First-principles data

Formula & Symmetry & Case & Functional & Remark & Result \\
\hline
additional Cl atom in a-W$_{2}$N & - & in one cell, at the highest saddle of the easiest endless path, with nearby atoms W 2.38, W 2.39, W 2.46, N 2.54, N 2.58, N 2.63, W 2.84, W 2.89, W 2.97 Å away & r²SCAN & a learned potential made the glass & Bader charge of Cl -0.68 e; rough partial volume of Cl 16.7 Å³; largest displacement of a host atom (one of N) 1.79 Å \\
one adsorbed Au atom on a (111)-oriented Ir substrate compressed by 1.5% along both in-plane directions & - & - & r²SCAN+rVV10 & this method missed its lab check on metal adatoms & adsorption energy from the free atom (negative if bound) -3.398 eV \\
monoclinic InGaZnO$_{4}$ (indium gallium zinc oxide) & No. 10 & pair made of W incorporated on the In sublattice and a native O interstitial, cation-ordered structure, In site coordinated by 6 O, average distance 2.19 Å, total magnetic moment 1 μB for q = +2 and 0 μB for q = +1, metastable configuration for q = +1 & HSE & one charge is never the lowest (negative U) & mass-weighted displacement ΔQ between the charge states (+2/+1) 4.53 amu^½ Å; largest displacement of an atom between the charge states (+2/+1) 0.25 Å \\
V_O–H complex near the a-Al$_{2}$O$_{3}$/a-SiO$_{2}$ interface & - & within non-crystalline Al$_{2}$O$_{3}$, 2.1 Å from interface no. 1 & HISS & one site in one model; an unsure charge correction; a lower structure may be missing; the passivant doesn't stay bonded at the defect; its depth differs with its charge; not checked against measurements & binding energy (positive if bound) relative to a free H atom (charge +2 before and after) 0.22 eV; binding energy (positive if bound) relative to a free H atom (Fermi level at the VBM of amorphous Al2O3) 4.58 eV \\
otherwise H-covered Ge(001)-2×1 & - & reaction Ga(CH3)2* + H* → GaCH3* + CH4(g) (elimination from an adsorbed fragment; the group's CH3 leaves with the other site's H) at the two atoms of one dimer (Ge-Ga(CH3)2 and Ge-H), 2.56 nm² cell & ωB97M-V//r²SCAN+rVV10 with a CCSD(T) cluster correction & not checked against measurements & activation barrier 1.98 eV; reverse barrier (from the adsorbed products) 1.41 eV \\
reactant adduct in the vapor-phase protolysis step Ru(OH)$_{2}$Cl$_{2}$ + H$_{2}$O → Ru(OH)$_{3}$Cl + HCl & - & calculated as a singlet & ωB97X-D3(BJ) & - & H-Cl distance (bond that the reaction forms) 2.70 Å; H-Cl Mayer bond order (bond that the reaction forms) 0.03 \\
gaseous W(OMe) & - & name: methoxotungsten & binary-encounter-Bethe (BEB) theory on G0W0 levels//ωB97X-D3(BJ) & not checked against measurements; a ground state's spin is unsure & electron-impact ionization rate coefficient (Maxwellian electrons, kT = 2 eV) 1.8e-15 m³/s; electron-impact ionization rate coefficient (Maxwellian electrons, kT = 3 eV) 8.2e-15 m³/s; electron-impact ionization rate coefficient (Maxwellian electrons, kT = 5 eV) 3.3e-14 m³/s; electron-impact ionization rate coefficient (Maxwellian electrons, kT = 10 eV) 1.2e-13 m³/s \\
short-circuited TiN(111)/Hf$_{0.5}$Zr$_{0.5}$O$_{2}$(001)/TiN(111) capacitor with a polar Pca2_1 film and Ti-terminated electrodes & - & 8 cation planes thick, ordered alloy, rock-salt TiN strained to fit the film, abrupt single-domain model, polarization counted from cubic fluorite, with Mo in place of the metal of the electrode's first plane at its top interface, polarized away from the top interface, planes counted from the interface that the polarization points away from & r²SCAN+rVV10 & not checked against measurements; the film became distorted at an interface & out-of-plane polar cation-anion offset in cation plane 2 0.23 Å; out-of-plane polar cation-anion offset in cation plane 3 0.24 Å; out-of-plane polar cation-anion offset in cation plane 4 0.24 Å; out-of-plane polar cation-anion offset in cation plane 5 0.24 Å; out-of-plane polar cation-anion offset in cation plane 6 0.24 Å; out-of-plane polar cation-anion offset in cation plane 7 0.16 Å \\
Ga$_{2}$O$_{3}$ (amorphous) & - & O atom (bonded to 3 Ga; 3.40 Å from the defect) at interstitial H (charge -1; as a hydroxyl; nearest metals Ga at 2.4 Å, Ga at 2.5 Å, Ga at 2.7 Å, Ga at 3.3 Å and Ga at 3.3 Å) & LAK on r²SCAN geometries & such values missed their lab check; a learned potential made the glass; metals trap two of the electrons; includes a lasting rearrangement of the glass & quadrupole coupling C_Q of ¹⁷O 5.77 MHz \\
hexagonal molybdenum(IV) telluride & - & Bi incorporated on the Mo sublattice & HSE & - & distance from the Bi atom to its nearest neighbour, Te (charge -2) 2.93 Å; displacement of the Bi atom from the lattice site (charge -2) 0.35 Å \\
ordered Hf$_{0.5}$Zr$_{0.5}$O$_{2}$ & No. 7 & pair made of La incorporated on the Hf sublattice and a vacancy on the O sublattice, polar orthorhombic polymorph, (001) planes occupied alternately by hafnium and zirconium, defect of net charge +1 at the oxygen position 2.04 to 2.13 Å from 2 Hf and 2.17 Å from 1 Zr & r²SCAN & such values missed their lab check, which had only other elements; the frozen core may make Hf's shifts 10 to 20% too large & initial-state Hf 4f binding-energy shift from the perfect crystal (one atom 3.0 Å from the defect's centre) 0.13 eV \\
tetragonal rutile tin(IV) oxide & - & C incorporated on the O sublattice, M$_{tot}$ = 1 μ_B at q = +3, M$_{tot}$ = 0 μ_B at q = +2 & r²SCAN & it has rearranged away from the named sites; the same atoms are lower as another defect; one vibration describes it poorly; such values missed their lab check & Huang Rhys factor (charge +3, from the geometry of charge +2) 40; effective phonon energy (charge +3, along the +3/+2 configuration coordinate) 46 meV; effective phonon energy (charge +2, along the +3/+2 configuration coordinate) 21 meV \\
clean Sb-terminated Si(001)-(2×1) & - & neutral S atom on Si's site, 2.36 nm² slab cell & HSE06-D3(BJ)//r²SCAN+rVV10 & r2SCAN+rVV10 missed its lab check; may include the trapping of the dopant's carrier; the dopant has lost some of that site's bonds & segregation energy from the ninth atomic layer to the second atomic layer (negative if favourable) -0.82 eV; segregation energy from the ninth atomic layer to the fourth atomic layer (between the dimer rows) (negative if favourable) -0.03 eV \\
a-In–Ga–Zn–O with cation ratio In:Ga:Zn = 5:1:6 & - & In atom (bonded to 6 O; 2.54 Å from the defect) at interstitial H (charge -1; as a hydroxyl; nearest metals Zn at 2.4 Å, In at 2.4 Å, Zn at 2.4 Å, In at 2.5 Å and Zn at 2.9 Å) & HSE06 on r²SCAN geometries & such values missed their lab check, which had only other elements; a learned potential made the glass; the structure isn't a minimum in HSE06; it may ionize in a larger cell; metals trap two of the electrons, and in HSE06 such forms are almost never as stable as charge +1 & quadrupole coupling C_Q of ¹¹⁵In 201 MHz \\
gaseous Ru(C6H6)2 & - & name: bis(benzene)ruthenium & G0W0@ωB97X-D3(BJ)//ωB97X-D3(BJ) & not checked against measurements & binding energy of occupied level 7 (counted from the highest, with levels of like energy grouped) 11.6 eV; binding energy of occupied level 8 (counted from the highest, with levels of like energy grouped) 12.2 eV; binding energy of occupied level 9 (counted from the highest, with levels of like energy grouped) 12.7 eV; binding energy of occupied level 10 (counted from the highest, with levels of like energy grouped) 13.2 eV; binding energy of occupied level 11 (counted from the highest, with levels of like energy grouped) 13.4 eV; binding energy of occupied level 12 (counted from the highest, with levels of like energy grouped) 13.5 eV \\
elementary step CH$_{3}$CH$_{2}$I(ads) → C$_{2}$H$_{5}$(ads) + I(ads) on Mo(110) at a toluene precoverage of 1.1 nm⁻² & - & simulation cell of 1.75 nm² in the surface plane & optB88-vdW//rev-vdW-DF2 & the same calculation in rev-vdW-DF2 missed its lab check on clean surfaces' barriers; further bonds break past the saddle & activation barrier from the adsorbed reactant 0.12 eV; reverse activation barrier from the separately adsorbed products 2.13 eV \\
gas-phase dissociative ionization e⁻ + MgCp(SMe) → MgCp⁺ + SMe + 2 e⁻ & - & - & CCSD(T)//ωB97X-D3(BJ) & not checked against measurements & thermochemical threshold energy at 0 K 9.86 eV \\
reactant complex of the gas-phase abstraction Ir(Me-amd)(CO)2 + NH2 → Ir(CH3NC(CH3)NCH2)(CO)2 + NH3 & - & doublet; Me-amd: N,N'-dimethylacetamidinate & r²SCAN-D4//ωB97X-D3(BJ) & not checked against measurements & enthalpy at 298 K relative to the separated reactants -52.0 kJ/mol \\
bare tetragonal SrTiO3(001), TiO2-ended & - & ordered monolayer of the thiol C8H18S (R-SH → RS* + H*, R = octyl, H* on a surface anion), grafting density 4.95 molecules/nm², 3 per simulation cell & rev-vdW-DF2 & not checked against measurements; protons moved, so the layer isn't quite the equation's product & reaction energy per molecule (from the uncoated surface and the gas, negative if favourable) -1.63 eV; reaction energy per area (from the uncoated surface and the gas, negative if favourable) -8.1 eV/nm² \\
bixbyite diindium trioxide & No. 206 & Ir incorporated on the In sublattice, In site surrounded by 6 O atoms averaging 2.18 Å away, m$_{tot}$(q = +1) = 1 μB, m$_{tot}$(q = 0) = 0 μB & HISS + one-dimensional multiphonon theory with HSE06 coupling & the carrier changes its orbital on the way; the host also self-traps holes; from an extrapolated curve; other routes probably dominate; such values missed their lab check badly, and real capture can be far faster & direct multiphonon capture cross-section at 300 K (hole capture at charge 0) 5.2e-24 cm² \\
pseudomorphic Si0.5Ge0.5 on Si(001) & - & Ge atom (bonded to 3 Si at 2.39 to 2.59 Å and 1 Ge at 2.51 Å; 2.1 Å from the defect's centre; 2.1 Å into the Si0.5Ge0.5 from the interface) at a Ge vacancy (charge -2; 0.7 Å into the Si0.5Ge0.5 from the interface) in a stack & PBEsol ΔSCF on HSE06 geometries & atoms' shifts narrowly missed their lab check; one small model of the interface & core-level Ge 2p binding-energy shift (relative to the mean line inside the Si0.5Ge0.5 without the defect) -0.69 eV; initial-state part of the Ge 2p shift (relative to the mean line inside the Si0.5Ge0.5 without the defect) -0.60 eV; final-state (screening) part of the Ge 2p shift (relative to the mean line inside the Si0.5Ge0.5 without the defect) -0.09 eV \\
Ta-doped Σ9 (221)[1-10] symmetric tilt grain boundary in fcc Rh & - & Rh-site substitution, solute areal density 4.62 nm⁻² & r²SCAN & - & shortest Ta-Rh distance 2.67 Å; shortest Ta-Ta distance 2.69 Å; Bader charge of the Ta solute 1.38 e; expansion normal to the boundary, relative to the clean one 0.09 Å \\
PtAl2 & Fm-3m & Y on Pt's site & r²SCAN & - & Bader charge of Y 1.60 e; magnetic moment of Y 0 μB; relaxation volume 9.2 Å³; shortest Y-Pt distance 2.90 Å; shortest Y-Al distance 2.95 Å \\
α-cristobalite SiO$_{2}$(101) with a single-silanol density of 4.9 nm⁻² & - & loss peak (mostly the antisymmetric C-H stretch of CH3 bonded to Si) in the infrared difference spectrum (after less before, reacting groups only, field normal to the surface, 20 cm-1 line width) of the step O-SiMe3* + MoO2Cl2 → O-MoO2Cl* + SiMe3Cl (earlier: SiMe3(NMe2) binds at O-H and loses NMe2 as HNMe2), lateral cell size 1.6 nm² & r²SCAN+rVV10 & not checked against measurements; the product may have lower forms & infrared intensity lost (per cell, as that of one line of the same height) 16 km/mol \\